Q: What does r2SCAN ΔSCF on r2SCAN+rVV10 geometries give for a C atom (in a molecule with no bond to the surface; bonded to H and 2 C; one of 5 alike) of intact adsorbed PhSH on Ru(0001) surface with a monolayer of hydrogen adsorbed at fcc hollow sites (coverage 0.99 per nm²) (remark: its lab check passed, but had no case like this; a charge-transfer final state, so the main line may lie higher)?
A: The binding energy of the C 1s photoemission line (zero at the Fermi level, calibrated using one measured line) is 284.26 eV.

Task: estimate the ωB97M-V//r2SCAN+rVV10 result for the ligand transfer Cl* + HBr → Br* + HCl, which hands Br to a top Hf atom (originally bonded to 4 O and 3 Cl) on chlorinated monoclinic HfO2(-111), with 9.2 Cl per nm² (1.31 nm² cell) (remark: not checked against measurements; a far lower form of the product probably exists; includes the strain of a crowded layer).
Answer: ΔE$_{rxn}$ (separated reactants → separated products) 0.04 eV, energy of the adsorbed product state with respect to the separated reactants -0.20 eV and reaction energy of the product desorption step 0.24 eV

Q: What does rev-vdW-DF2 give for CH2 adsorbed on Si-terminated NbSi2(10-12) precovered with 11.7 Si per nm² (1.53 nm² cell) (remark: the layer has a lower arrangement that the search missed)?
A: The minimum adsorbate–surface C–Si distance is 1.90 Å and the adsorbate C–H bond length is 1.10 Å.

Task: estimate the r2SCAN+rVV10 result for AlEt3 adsorbed on Ge(100)-(2×1), with one OH and one H on each dimer, and every OH on the same side of the row (coverage 0.78 per nm², intact) (remark: at best metastable, as a reacted form is lower in r2SCAN+rVV10).
Answer: Q$_{Bader}$(adsorbate), net 0.01 e and ΔE$_{vac}$ on adsorption 0.47 eV

Q: What does transition-state theory on RPBE with r2SCAN+rVV10's prefactor give for a single Bi adatom at a close-packed step of Mo(110) (remark: the same calculation in r2SCAN+rVV10 missed its lab check on barriers)?
A: The edge-diffusion jump rate per path along the base of the step at 25 °C is 710000 s⁻¹, the edge-diffusion jump rate per path along the base of the step at 100 °C is 1.3e+07 s⁻¹, the edge-diffusion jump rate per path along the base of the step at 250 °C is 3.4e+08 s⁻¹ and the edge-diffusion jump rate per path along the base of the step at 400 °C is 2.1e+09 s⁻¹.

Q: What does HISS give for N vacancy close to the Si(001)/Si$_{3}$N$_{4}$ interface (2.1 Å into the amorphous Si3N4 from interface 1) (remark: one site in one model; shallow levels aren't counted; the defect moves or rebonds away from this site)?
A: The stable charge q for E$_{V}$ ≤ E$_{F}$ ≤ E$_{C}$ of Si is 1 e.

Q: What does r2SCAN+rVV10//rev-vdW-DF2 give for Zr(CH3O)(MeCp)2(CH3) adsorbed on Al-terminated D023-ZrAl3(110) (remark: the same calculation in rev-vdW-DF2 missed its lab check)?
A: The surface binding energy of the adsorbate, E$_{b}$ (negative if bound) is -1.42 eV and the ΔE$_{f}$ [Zr(s), CH$_{4}$(g), H$_{2}$O(g), H$_{2}$(g) reference] is 11.26 eV.

Q: What does DD-PBE0 on HSE06 geometries give for Mo$_{Ge}$ in argutite (GeO$_{2}$) (charge 0, spin 1, about D2h symmetry, nucleus: Ge with 6 O at 1.88 to 1.90 Å, 3.45 Å from the atom with the most spin, mean of 4 alike) (remark: the isotropic part lacks core polarization)?
A: The ⁷³Ge isotropic HF parameter a is -4.91 MHz and the ⁷³Ge anisotropic hf coupling A$_{aniso}$ (A∥ = A$_{iso}$ + 2A_aniso) is -0.19 MHz.